gas-phase reaction AlH(CH<sub>3</sub>)<sub>2</sub> + CH<sub>3</sub>CH<sub>2</sub>OH → AlH(CH<sub>3</sub>CH<sub>2</sub>O)(CH<sub>3</sub>) + CH<sub>4</sub> / ωB97X-D3(BJ) / Al-C distance (reacting bond in the first reactant): 1.95 Å / Al-C Mayer bond order (reacting bond in the first reactant): 1.06 / Hirshfeld charge on the Al in the first reactant: 0.55 e / H-O distance (reacting bond in the second reactant): 0.96 Å / H-O Mayer bond order (reacting bond in the second reactant): 0.98
encounter complex in the gas-phase protolytic reaction of Al(C<sub>2</sub>H<sub>5</sub>)<sub>2</sub>F with HF yielding Al(C<sub>2</sub>H<sub>5</sub>)F<sub>2</sub> and C<sub>2</sub>H<sub>6</sub>, singlet / ωB97X-D3(BJ) / Al-C distance (bond that the reaction breaks): 1.95 Å / Al-C Mayer bond order (bond that the reaction breaks): 1.05 / H-F distance (bond that the reaction breaks): 0.96 Å / H-F Mayer bond order (bond that the reaction breaks): 0.83 / Al-F distance (bond that the reaction forms): 2.11 Å / Al-F Mayer bond order (bond that the reaction forms): 0.33
the gas-phase reaction Al(CH3CH(CH3)O)(CH3)2 + SiF(OSiH3)3 → Al(CH3CH(CH3)O)(CH3)F + Si(CH3)(OSiH3)3, second reactant: a molecular model of a fluoride; surface modeled: silica / ωB97X-D3(BJ) / Al-C distance (reacting bond in the first reactant): 1.95 Å / Al-C Mayer bond order (reacting bond in the first reactant): 1.08 / Hirshfeld charge on the Al in the first reactant: 0.61 e / Si-F distance (reacting bond in the second reactant): 1.58 Å / Si-F Mayer bond order (reacting bond in the second reactant): 1.22 / Hirshfeld charge on the Si at the reaction site in the second reactant: 0.63 e
gas-phase GaH(C<sub>2</sub>H<sub>5</sub>)<sub>2</sub>···AlH<sub>3</sub> adduct formed prior to ligand exchange to GaH<sub>2</sub>(C<sub>2</sub>H<sub>5</sub>) and AlH<sub>2</sub>(C<sub>2</sub>H<sub>5</sub>), singlet / ωB97X-D3(BJ) / Al-C distance (bond that the reaction forms): 3.84 Å / Al-C Mayer bond order (bond that the reaction forms): 0.00